Simulation summary

We ran a calculation of effective masses (r2SCAN on HSE06's structure, without spin-orbit coupling) on MgSnO₃ (magnesium metastannate) [R3c] and found that its hole effective mass in the lightest direction is 2.87 m_0, its m_h* along the heaviest direction is 3.02 m_0, its energy separation between the highest and second-highest valence bands at the VBM k-point is 0.20 eV, its closest approach in energy of the next band to the lowest conduction band in the vicinity of the CBM is 3.91 eV and its minimum VB1–VB2 splitting over states near the VBM is 0.00 eV. When cubic perovskite cesium tin tribromide is calculated with r2SCAN+rVV10, the m_h* along the heaviest direction is 0.05 m_0, the energy separation between the highest and second-highest valence bands at the VBM k-point is 3.00 eV, the closest approach in energy of the next band to the lowest conduction band in the vicinity of the CBM is 0.00 eV, the minimum VB1–VB2 splitting over states near the VBM is 3.00 eV and the maximum electron or hole effective mass over all directions is 0.27 m_0. We ran vdW-DF-cx on BiIMoO₇ [P3] and found that its formation energy from the elements is -1.23 eV/atom. We ran the Bethe-Salpeter equation (on r2SCAN's bands) on F₇S₂Sb [P1] and found that its Bethe-Salpeter binding energy E_b of the first singlet exciton is 1.345 eV and its singlet–triplet energy gap ΔE_ST is 618.5 meV. When Ag₃O₈Rb₇W₂ [Cm] is calculated with r2SCAN+rVV10, the cell volume per atom is 28.7 A^3/atom. We ran r2SCAN+rVV10 on Be₂Cl₆CsLi [P1] and found that its cell volume per atom is 23.2 A^3/atom. Experiment gives K2O3Se (phase not stated) a density of 2.851 g/cm³. When K₂O₃Se [P3̄] is calculated with r2SCAN meta-GGA, the calculated density is 3.01 g/cm3, the energy above the lowest-energy combination of other phases is -87 meV per atom and the atomization energy per atom is 3.73 eV/atom. When H₆TcY₂ [Fm3̄m] is calculated with DFT (PBEsol), the calculated density is 5.36 g/cm3 and the DOS at the Fermi level is 0.51 per eV per atom. When O₄S₂Zn₂ [I4̄2d] is calculated with r2SCAN meta-GGA, the electron band mass is 0.39 m_0. When ClF₂Rb [R3̄m] is calculated with r2SCAN+rVV10, the formation energy from the elements is -1.90 eV/atom. When F₃K [I4/mcm] is calculated with HSE06 hybrid DFT, the cell volume per atom is 16.5 A^3/atom. When Cs₂HfTe₃ [C2/m] is calculated with r2SCAN+rVV10, the calculated density is 4.81 g/cm3, the energy above the lowest-energy combination of other phases is 62 meV per atom and the atomization energy per atom is 3.79 eV/atom. When D019 Fe₃Sn is calculated with phonons alone in PBEsol, with the spins held in order, at 300 K, the phonon-limited electrical resistivity at 300 K is 21.10 μΩ·cm and the phonon-limited electron MFP at 300 K is 7.6 nm. When CaO₅Zn₄ [I4̄] is calculated with r2SCAN meta-GGA, the formation energy from the elements is -1.90 eV/atom. We ran DD-r2SCANH with spin-orbit coupling on BaI2 [Fm-3m] and found that its offset of the lowest direct gap above the band gap computed with DD-r²SCANH is 0.00 eV. When AlAsCa₂O₆ [P2₁/c] is calculated with r2SCAN meta-GGA, the calculated energy band gap is 3.57 eV. When Al₂NbZn [I4/mmm] is calculated with r2SCAN meta-GGA, the calculated density is 5.72 g/cm3, the energy above the lowest-energy combination of other phases is 8 meV per atom, the atomization energy per atom is 4.17 eV/atom and the DOS at the Fermi level is 0.24 per eV per atom. When PtI₂ (platinum diiodide) [C2/m] (temperature: 300, carriers: electrons, doping: 19) is calculated with strained cells' stresses (r2SCAN+rVV10), the longitudinal (P-wave) modulus fed into AMSET is 31 GPa. We ran HSE06 hybrid DFT on o-phosphorus(V) oxide and found that its ion-clamped dielectric constant is 2.33, its lowest zone-centre optical mode frequency is 81 cm^-1 and its highest zone-centre vibrational frequency including the LO shift is 1433 cm^-1. When Ga₄Ti₂Y [I4/mmm] is calculated with r2SCAN+rVV10, the charge-current spin polarization P_j (majority spin positive) is 0.0 %, the root mean square Fermi velocity is 3.11 10⁵ m/s, the minimum directional plasma frequency is 2.56 eV, the resistivity–mean free path product is 22.4 10⁻¹⁶ Ω m², the resistivity–mean free path product along the most favorable axis is 19.3 10⁻¹⁶ Ω m² and the highest ρλ among the transport axes is 24.3 10⁻¹⁶ Ω m². When B₃CLi₄ [P3̄m1] is calculated with r2SCAN+rVV10, the highest plasma frequency ω_p in any direction is 9.09 eV and the plasma frequency anisotropy ω_p,max/ω_p,mid is 3.2. We ran r2SCAN meta-GGA on AgGaSe₄Zn₂ [I4̄] and found that its static dielectric constant used in the polaron calculation is 10.2. We ran r2SCAN meta-GGA on hexagonal vanadium disilicide and found that its flat-surface absorptance averaged over the solar spectrum is 51 %, its plasmonic quality factor −ε_1/ε_2 at 633 nm is 0.00, its R(633 nm) is 51 %, its polarised reflectance contrast ΔR at 633 nm is 6 points and its ω_p,mid/ω_p,max (principal values) is 0.67. When BeMgSb₂Sr [P3m1] is calculated with r2SCAN meta-GGA, the total magnetic moment per atom is 0.00 μB per atom.